IrH(CO)$_{4}$* + O* → IrH(CO)$_{3}$* + CO$_{2}$* step on the (111) surface of Ir
functional: harmonic transition-state theory on RPBE//rev-vdW-DF2
remark: only an estimate, as no saddle converged; a reactant or product has no intact minimum
lg(k$_{rev}$/s⁻¹) at 300 °C, site-normalised, unit coverages: 0.7

Si$_{0.5}$Ge$_{0.5}$(100)-(2×1):Cl (1 Cl per dimer atom), Ge2H6 adsorbed, A = 1.22 nm² per cell
functional: r²SCAN+rVV10
remark: not checked against measurements; a lower, reacted state exists; one random arrangement of the alloy
molecular ΔE$_{ads}$ (negative for binding): -0.25 eV

amorphous indium gallium zinc oxide with an atomic ratio of In:Ga:Zn = 2:2:1, O atom (neighbours Ga at 1.91 Å (which has 5 O), Ga at 1.91 Å (5 O), In at 2.08 Å (5 O); 2.5 Å from the defect) at interstitial H (charge -1; as H on metal; nearest metals Ga at 1.6 Å, In at 1.9 Å, Ga at 2.7 Å, Zn at 3.1 Å and Ga at 3.2 Å)
functional: LAK on r²SCAN geometries
remark: such values missed their lab check; a learned potential made the glass; usually not the lowest form at this charge
¹⁷O C_Q: 3.15 MHz
asymmetry parameter η of the electric field gradient tensor: 0.52

amorphous In-Ga-Zn oxide (In:Ga:Zn = 4:2:3), Zn atom (bonded to 4 O; 3.49 Å from the defect) at interstitial H (charge +1; as a hydroxyl; nearest metals Ga at 2.4 Å, In at 2.7 Å, Ga at 2.8 Å, In at 2.8 Å and In at 2.8 Å)
functional: r²SCAN
remark: such values missed their lab check; a learned potential made the glass
zinc-67 quadrupolar coupling C_Q: 24.0 MHz
asymmetry parameter η of the electric field gradient tensor: 0.57

rock-salt TiC (Fm-3m), interstitial B, in the lowest form on its migration path
functional: r²SCAN
remark: not checked against measurements
relaxation volume: 6.7 Å³

thermal ALD of NiSi on Ni/Si-terminated NiSi(111) from Ni(dmap)2, then Si2H6, doses: 10 Pa for 2 s then 100 Pa for 10 s, with 5 s purges, dmap: 1-dimethylamino-2-propoxide
functional: a mean-field microkinetic model on optB88-vdW//rev-vdW-DF2 (worse than guessing on published processes)
remark: this model missed its lab check; the precursor already loosens a ligand as it lands; the model has no sink for the precursor's carbon, so any that stays limits growth; saturation is unsure, as dense layers rebuild the surface; no growth of NiSi, with solid C favoured; that may be false, as this functional puts deposition too far uphill; not yet steady
net areal density of Ni atoms added per cycle at 200 °C: 0.0089 atoms/nm²
net areal density of Si atoms added per cycle at 200 °C: 0.018 atoms/nm²

hydroxylated α-cristobalite SiO$_{2}$(101) (single silanols, 4.9 OH/nm²), Si atom (in C2H8NSi; bonded to 2 H and N, and to O of the surface) of the adsorbed product of the step O-SiH2(NEt2)* → O-SiH2(NHEt)* + CH2=CH2 (earlier: SiH2(NEt2)2 binds at O-H and loses NEt2 as HNEt2), 0.61 nm⁻² coverage
functional: r²SCAN+rVV10
remark: the product may have lower forms
interatomic distance between bonded Si and H atoms: 1.48 Å
interatomic distance between bonded Si and N atoms: 1.74 Å
length of the Si-O bond to the substrate: 1.62 Å
Δz above the uppermost heavy atom of the adsorbate-free surface: 1.5 Å

diamond cubic Si, $\mathrm{Fe_{i}}$-$\mathrm{Al_{Si}}$ pair, charge 0, spin 3/2, about Cs symmetry, nucleus: Si with 4 Si at 2.36 to 2.42 Å and 1 Fe at 2.72 Å, 2.72 Å from the atom with the most spin, mean of 2 alike
functional: DD-PBE0 on HSE06 geometries
remark: the isotropic part lacks core polarization
²⁹Si isotropic hf coupling (A$_{xx}$ + A$_{yy}$ + A$_{zz}$)/3: -7.00 MHz
anisotropic HF interaction constant b for ²⁹Si (defined by A∥ = a + 2b): -1.30 MHz

silicon-doped, cation-deficient Al$_{0.75}$Sc$_{0.25}$N, hexagonal BN-like polymorph with planarity enforced, 12.5% dopant and 4.17% compensating vacancies on cation sites, fully relaxed Al$_{28}$Sc$_{12}$Si$_{6}$N$_{48}$ supercell, one special quasi-random structure
functional: r²SCAN+rVV10
remark: not checked against measurements
relative energy with respect to the wurtzite phase: 163.9 meV per formula unit

amorphous indium gallium zinc oxide with an atomic ratio of In:Ga:Zn = 1:1:2, In atom (neighbours O at 2.06, 2.10, 2.12, 2.27, 2.32 and 2.58 Å; nearest metal Zn at 2.97 Å; 3.65 Å from the defect) at interstitial H (charge 0; as H on metal; nearest metals Zn at 1.8 Å, Zn at 1.8 Å, Ga at 2.5 Å, Zn at 2.9 Å and Zn at 3.0 Å)
functional: LAK on r²SCAN geometries
remark: a learned potential made the glass; the structure isn't a minimum in HSE06; this form is never the stable one in HSE06
l = 0 component of the spin population in the atom's PAW augmentation sphere: -0.001 electrons
p-orbital spin population in the atom's PAW sphere: -0.001 electrons
n$_{d}$↑ − n$_{d}$↓ in the atom's PAW sphere: 0.000 electrons

interstitially incorporated N$_{2}$ molecule in amorphous gallium-zinc oxide (Ga:Zn molar ratio of 2:1), next to a void, where at charge 0 it settles as molecular N$_{2}$, both N atoms lacking metal bonds, Fermi level at the bottom of the conduction band, N$_{2}$ gas as the reference state
functional: HSE
remark: a learned potential made the glass; not checked against measurements; without dispersion; one site in one model
formation energy at charge 0: 0.60 eV

single interstitial Cu atom in a-Nb$_{2}$O$_{5}$, net charge +2, Fermi energy at midgap, cell average over ground-state sites
functional: r²SCAN+rVV10 on r²SCAN geometries
remark: not checked against measurements; a learned potential made the glass; the glass settled further in some cells
solution energy relative to bulk Cu: -0.76 eV
solution energy referenced to the isolated Cu atom: -4.90 eV

freestanding (201)-oriented antipolar Pbca ZrO$_{2}$ thin film with a thickness of 5 cation layers, indices in the a, b, c = 10.1, 5.3, 5.1 Å setting, adsorbate-free
functional: r²SCAN on r²SCAN+rVV10 geometries
remark: not checked against measurements; it may have no barrier to the lower form; only metastable
specific surface energy (mean of both faces): 1.5 J/m2
energy measured from that of the bulk P21/c monoclinic structure: 764.6 meV per cation
absolute vacuum-level difference between the two surfaces: 0.28 eV

F⁻-induced In–O bond scission in the In$_{2}$O$_{3}$ model cluster In(OH)F(H$_{2}$O)-OIn(OH)$_{2}$(H$_{2}$O) in water, 3 additional explicit water molecules, 1 M etchant, pathway in which the metal first binds the incoming group
functional: ωB97M-V/C-PCM//B3LYP-D4
remark: this method missed its lab check; rough, as its top isn't a saddle; the metal has fewer neighbors than in many solids, so may react far more easily than its film; the metal may hold too few waters; ωB97M-V's barriers on metals are below measured ones; forms with a further bridge, which can be much lower, were left out
Δ‡G at 25 °C (greatest increase from the reactants or any preceding local minimum): 47.2 kJ/mol
log₁₀(k$_{TST}$/s⁻¹) per bond (25 °C, [etchant] = 1 M): 4.5

SiBr* → Br* + Si* on W(110)
functional: r²SCAN+rVV10//rev-vdW-DF2
remark: not checked against measurements
reaction energy with each species adsorbed separately: -0.96 eV

Cu(111) + adatom, reaction CuCl2* + N2H4(g) → CuCl2(N2H4)* at the added Cu atom (originally bonded to 3 Cu), surface area of 1.37 nm² per cell
functional: r²SCAN+rVV10
remark: not checked against measurements
reaction energy of the ligand uptake step: -1.33 eV